SiHCl(CH3)2···Al(CH3)2Cl product complex formed by gas-phase ligand exchange between SiHCl2CH3 and Al(CH3)3, spin singlet
functional: ωB97X-D3(BJ)
Al-Cl internuclear distance for the bond formed in going from reactants to products: 2.15 angstrom
Al-Cl MBO (bond formed on reaction): 1.00

the reactant complex of the gas-phase ligand exchange Ti(CH3)CpCl2 + Al(CH3)3 → Ti(CH3)2CpCl + Al(CH3)2Cl, singlet
functional: ωB97X-D3(BJ)
Al-Cl internuclear distance for the bond formed in going from reactants to products: 2.53 angstrom
Al-Cl MBO (bond formed on reaction): 0.32